Simulation summary

Compound & Case & Theory & Remark & Bader charge of the attacked In [e] & Bader charge of the leaving O [e] & Bader charge of the molecule's S [e] & Bader charge of the transferred H [e] \\
\hline
vitreous InGaZnO$_4$ & reaction In-O + H2S → In-SH + H-O of one molecule with one In-O bond, representative In–O bond of 2.12 Å, attacked In 5-coordinated by O, leaving O bonded to 4 In at 90°, 99° and 117° to the bond, product state & r2SCAN+rVV10 & a learned potential made the glass; other bonds change too; the attacked bond doesn't fully break & 1.90 & -1.29 & -0.39 & 0.61 \\